Computed values

Compound	Symmetry	Theory	Remark	Result
Al4PAs2Sb	R3m	SOGGA	-	arithmetic mean of the Voigt and Reuss shear moduli 36.06 GPa; polycrystalline Young's modulus (Hill) 92.41 GPa; elastic constant C11 125.0 GPa; elastic constant C12 45.58 GPa; elastic constant C13 39.07 GPa
marcasite-type FeSe2	Pnnm	r2SCAN	-	arithmetic mean of the Voigt and Reuss shear moduli 101.8 GPa; polycrystalline Young's modulus (Hill) 240.6 GPa; Poisson's ratio (Hill) 0.182; longitudinal sound speed in the polycrystalline material 6.032 km/s; shear sound speed (polycrystalline) 3.761 km/s
NbRu4Mo	P-6m2	PBEsol	-	arithmetic mean of the Voigt and Reuss shear moduli 121.6 GPa; polycrystalline Young's modulus (Hill) 320.2 GPa; unscreened plasma energy averaged over polarisation directions 4.417 eV; basal-plane Drude plasma energy ħω_p 3.833 eV; c-axis Drude plasma frequency 5.399 eV; bulk resistivity × MFP, directional mean 13.95 10⁻¹⁶ Ω m²
PtAl4	R-3m	EAM (force field)	doubtful: it relaxed to a cell whose proportions differ from the given one's by over 8%	arithmetic mean of the Voigt and Reuss shear moduli 38.34 GPa; polycrystalline Young's modulus (Hill) 102.1 GPa; elastic constant C11 184.7 GPa; elastic constant C12 94.10 GPa; elastic constant C13 70.71 GPa; elastic constant C33 110.9 GPa